Computed values

At the r2SCAN level, ReAlSn [P4/nmm] shows a calculated lowest direct band-gap energy E_dir of 0.808 eV. According to r2SCAN, orthorhombic Ga3PSb2 [Imm2] has a calculated lowest direct band-gap energy E_dir of 0.524 eV. At the HSE06 level, BeCN2 [I-4m2] (+2% uniaxial strain along [001], other dimensions held) shows a calculated lowest direct band-gap energy E_dir of 5.314 eV. According to HSE06, γ-C2S [Pnma] has a calculated lowest direct band-gap energy E_dir of 6.083 eV.